Er3Si5 on Si(110), with segregated Be | r2SCAN meta-GGA | interface energy: 0.49 J/m²
NiSi₂ on 4H-SiC(0001̄) | r2SCAN meta-GGA | interface energy: 1.59 J/m²
Zr₂Si on Si(001), with segregated In | r2SCAN meta-GGA | interface energy: 0.70 J/m²
MoIr on InGaAs2(001) | r2SCAN meta-GGA | interface energy: 1.37 J/m²